Calculated properties

| Crystal | Symmetry | Theory | Remark | Formation enthalpy [eV/atom] | measured |
|---|---|---|---|---|---|
| WVO4 | Imm2 | optB86b-vdW | doubtful: it includes the strain energy of another functional's geometry | -2.07 | - |
| CsGaAsH | P3m1 | PBEsol | - | -0.38 | - |
| BeZnGe2As4 | I-42m, No. 121 | MS0 | doubtful: it includes the strain energy of another functional's geometry | -0.20 | - |
| Na2CdGeS4 | I-4 | r2SCAN | - | -0.96 | - |
| CsBi2F7 | Cmmm, No. 65 | SOGGA | - | -2.52 | - |
| Pb4HgTeSe4 | I4/m, No. 87 | LDA | doubtful: it includes the strain energy of another functional's geometry | -0.37 | - |
| CaRu3SnGe | P-6m2, No. 187 | PET-OMat-S (machine-learned potential) | - | -0.09 | - |
| KAlMo2O8 | P-3m1, No. 164 | r2SCAN | - | -2.44 | - |
| Au2InSn7 | P1 | r2SCAN+SOC | doubtful: it includes the strain energy of another functional's geometry | -0.01 | - |
| La2AgMg | Amm2, No. 38 | HSE06 | - | -0.14 | - |
| Mo2CuRh | Pmm2, No. 25 | mBEEF | doubtful: it includes the strain energy of another functional's geometry | 0.01 | - |
| Ga2Al3As4N | R3m, No. 160 | PET-OMat-S (machine-learned potential) | - | -0.35 | - |
| LiZn2GaS4 | I-42m, No. 121 | HSE06 | - | -1.04 | - |
| InGa4PSb4 | I-4 | r2SCAN | - | -0.26 | - |
| InGa3VSb5 | R3m, No. 160 | PBEsol | - | 0.09 | - |
| MgAg2GeSSe3 | Cm, No. 8 | PBEsol | - | -0.44 | - |
| Rb5NaO2Te | P4/mmm, No. 123 | r2SCAN | - | -1.13 | - |
| Rh5Pb | R32 | HSE06 | - | 0.07 | - |
| TaGa2F8 | C2/m, No. 12 | r2SCAN | doubtful: it includes the strain energy of another functional's geometry | -2.75 | - |
| NbRuSi | P4/nmm | LDA | - | -0.57 | - |
| In2Te3 | P21/m, No. 11 | SevenNet-0 (machine-learned potential) | - | -0.35 | In2Te3 (F-43m): formation enthalpy = -47 kcal/mol (298 K) |
| Nb2W2C3 | Imm2, No. 44 | PET-OMat-S (machine-learned potential) | - | -0.22 | - |
| Hf4AuC2As | P-6m2, No. 187 | r2SCAN | - | -0.97 | - |
| Mo2Nb3N5 | P-6m2, No. 187 | r2SCAN | - | -0.94 | - |
| Ga2Al4N3P3 | Cm | TPSS | doubtful: it includes the strain energy of another functional's geometry | -0.65 | - |
| SnCSi6 | Pmm2, No. 25 | LDA+SOC | doubtful: it includes the strain energy of another functional's geometry | 0.24 | - |
| Ga2TeSe | R3m, No. 160 | SCAN | doubtful: it includes the strain energy of another functional's geometry | -0.47 | - |
| RbKF2 | R-3m | PET-MAD-S 1.6 (machine-learned potential) | - | -2.93 | - |
| In2Ga3Al2As7 | R3m, No. 160 | r2SCAN | - | -0.46 | - |
| Ge5S4Se | C2/m, No. 12 | r2SCAN | - | -0.15 | - |
| HfTaF6 | Fm-3m, No. 225 | RPA@r2SCAN | doubtful: a missing or small moment may come from starting with too little spin, or none | -2.84 | - |
| YOsGe3 | I4mm, No. 107 | RPA@r2SCAN | doubtful: it includes the strain energy of another functional's geometry | -0.39 | - |